ωB97M-V/SMD//B3LYP-D4 predicts that the second intermediate in the aqueous cleavage of the Ge-O bond of Ge(OH)3-OSiH3 (a cluster model of SiGe's oxide) by water (6 further explicit waters, in pure water, associative path; at this point: adduct) has a Ge(central)–O(leaving) Wiberg index of 0.54, an IAO charge on the central Ge atom of 1.72 e and an IAO charge on the leaving O of -0.99 e. ωB97M-V/SMD//B3LYP-D4 gives the first TS of the aqueous Ge(OH)$_3$-OGe(OH)$_3$ + HF reaction (Ge-O bond breaking, cluster model of GeO$_2$) (2 further explicit waters, etchant at 1 mol/L, associative path; at this point: Ge-F forms and H transfer) a Ge(central)–O(leaving) Wiberg index of 0.72, an IAO charge on the central Ge atom of 1.77 e, an IAO charge on the leaving O of -0.93 e and a Ge-F Wiberg bond order (forming bond) of 0.17. ωB97M-V/SMD//B3LYP-D4 gives the third transition state in the aqueous cleavage of the Ge-O bond of Ge(OH)3-OH by water (3 further explicit waters, in pure water, associative path; at this point: 2 H transfers) a Ge(central)–O(leaving) Wiberg index of 0.54, an IAO charge on the central Ge atom of 1.71 e and an IAO charge on the leaving O of -0.84 e. ωB97M-V/SMD//B3LYP-D4 predicts that the intermediate in the aqueous cleavage of the Ge-O bond of Ge(GeH3)2(OH)-OGeH3 (a cluster model of germanium's native oxide) by OH⁻ (3 further explicit waters, etchant at 1 mol/L, associative path; at this point: adduct) has a Ge(central)–O(leaving) Wiberg index of 0.43, an IAO charge on the central Ge atom of 0.94 e and an IAO charge on the leaving O of -0.92 e. ωB97M-V/SMD//B3LYP-D4 gives the initial intermediate in aqueous-phase Ge–O bond breaking by HF in the Ge(OH)$_3$–OGe(OH)$_3$ cluster model of GeO$_2$ (1 further explicit water, etchant at 1 mol/L, associative path; at this point: adduct) a Ge(central)–O(leaving) Wiberg index of 0.59, an IAO charge on the central Ge atom of 1.77 e, an IAO charge on the leaving O of -0.96 e and a Wiberg bond order (WBO) of the new germanium–fluorine bond of 0.47. ωB97M-V/SMD//B3LYP-D4 gives the third intermediate in the aqueous cleavage of the Ge-O bond of Ge(OH)2F-OSiH3 (a cluster model of SiGe's oxide) by OH⁻ (3 further explicit waters, etchant at 1 mol/L, associative path; at this point: adduct) a Ge(central)–O(leaving) Wiberg index of 0.56, an IAO charge on the central Ge atom of 1.75 e and an IAO charge on the leaving O of -1.00 e.